Calculated properties

r²SCAN molecular dynamics gives the recoil ejection of W from the surface of W(110)-(2×1)-O, 0.5 ML O in threefold hollow sites (W kicked along the outward surface normal with 14.23 eV, bonded by 10 W-W and 2 W-O bonds, 1.14 Å beneath the topmost atom, 1.13 nm² supercell, T = 0 K, single trajectory) a backward pull on the W atom 139.83 fs into the trajectory of 2.17 eV/Å, a backward pull on the W atom 184.65 fs into the trajectory of 1.00 eV/Å, a backward pull on the W atom 244.14 fs into the trajectory of 0.32 eV/Å and a backward pull on the W atom 313.14 fs into the trajectory of 0.12 eV/Å.